Computed values

Q: What does LDA give for ordered Cd0.5Zn0.5O (P-4m2)?
A: The C44 is 36.81 GPa, the ν (Hill average) is 0.413, the longitudinal sound speed in the polycrystalline material is 5.105 km s⁻¹, the transverse elastic wave velocity in the polycrystal is 1.966 km s⁻¹ and the Debye temperature from elastic wave velocities is 281.1 K.

Task: estimate the SevenNet-0 (machine-learned potential) result for YRu2Ga2C (P4/mmm).
Answer: C44 33.06 GPa, ν (Hill average) 0.364, longitudinal sound speed in the polycrystalline material 5.387 km s⁻¹, transverse elastic wave velocity in the polycrystal 2.494 km s⁻¹ and Debye temperature from elastic wave velocities 333.9 K

Q: What does PET-MAD-S 1.6 (machine-learned potential) give for MgZn4Te4S (I-4)?
A: The C44 is 30.65 GPa, the ν (Hill average) is 0.298, the longitudinal sound speed in the polycrystalline material is 3.950 km s⁻¹, the transverse elastic wave velocity in the polycrystal is 2.120 km s⁻¹ and the Debye temperature from elastic wave velocities is 234.0 K.

Task: estimate the PET-OMAD-S+D3(BJ) (machine-learned potential) result for Cu2GaBS4 (I-4).
Answer: C44 62.15 GPa, ν (Hill average) 0.314, longitudinal sound speed in the polycrystalline material 6.131 km s⁻¹, transverse elastic wave velocity in the polycrystal 3.194 km s⁻¹ and Debye temperature from elastic wave velocities 426.9 K

Task: estimate the HISS result for MoCd4 (Im-3m).
Answer: C44 34.63 GPa, max. atomic spin moment ms 3.276 Bohr magnetons, ν (Hill average) 0.306, longitudinal sound speed in the polycrystalline material 3.239 km s⁻¹, transverse elastic wave velocity in the polycrystal 1.712 km s⁻¹ and Debye temperature from elastic wave velocities 186.5 K

Q: What does SevenNet-l3i5+D3(BJ) (machine-learned potential) give for Ba2LuO3F (P4/nmm)?
A: The C44 is 30.54 GPa, the ν (Hill average) is 0.295, the longitudinal sound speed in the polycrystalline material is 4.423 km s⁻¹, the transverse elastic wave velocity in the polycrystal is 2.384 km s⁻¹ and the Debye temperature from elastic wave velocities is 301.7 K.

Task: estimate the MACE-MPA-0 (machine-learned potential) result for Y3ZnGa3Ge2 (P-62m).
Answer: C44 40.55 GPa, ν (Hill average) 0.330, longitudinal sound speed in the polycrystalline material 4.180 km s⁻¹, transverse elastic wave velocity in the polycrystal 2.107 km s⁻¹ and Debye temperature from elastic wave velocities 256.1 K

Task: estimate the PET-OMat-S (machine-learned potential) result for TaIrNi (P63/mmc).
Answer: C44 67.94 GPa, ν (Hill average) 0.357, longitudinal sound speed in the polycrystalline material 4.726 km s⁻¹, transverse elastic wave velocity in the polycrystal 2.229 km s⁻¹ and Debye temperature from elastic wave velocities 307.8 K

Q: What does PET-MAD-S 1.6 (machine-learned potential) give for V2In (I4/mmm)?
A: The C44 is 95.53 GPa, the ν (Hill average) is 0.303, the longitudinal sound speed in the polycrystalline material is 5.481 km s⁻¹, the transverse elastic wave velocity in the polycrystal is 2.914 km s⁻¹ and the Debye temperature from elastic wave velocities is 386.4 K.

Task: estimate the PET-OMat-S (machine-learned potential) result for Mg2Rh (P-3m1).
Answer: C44 25.91 GPa, ν (Hill average) 0.335, longitudinal sound speed in the polycrystalline material 4.892 km s⁻¹, transverse elastic wave velocity in the polycrystal 2.438 km s⁻¹ and Debye temperature from elastic wave velocities 318.5 K

Q: What does PET-OMat-S+D3(BJ) (machine-learned potential) give for SnSi5C6 (P3m1)?
A: The C44 is 136.6 GPa, the ν (Hill average) is 0.179, the Vickers hardness HV from an empirical formula is 24.02 GPa, the longitudinal sound speed in the polycrystalline material is 9.950 km s⁻¹, the transverse elastic wave velocity in the polycrystal is 6.223 km s⁻¹ and the Debye temperature from elastic wave velocities is 913.3 K.

Task: estimate the PET-OMat-S (machine-learned potential) result for CaSc2Cu3 (P4/mmm).
Answer: C44 30.01 GPa, ν (Hill average) 0.297, longitudinal sound speed in the polycrystalline material 4.735 km s⁻¹, transverse elastic wave velocity in the polycrystal 2.545 km s⁻¹ and Debye temperature from elastic wave velocities 318.3 K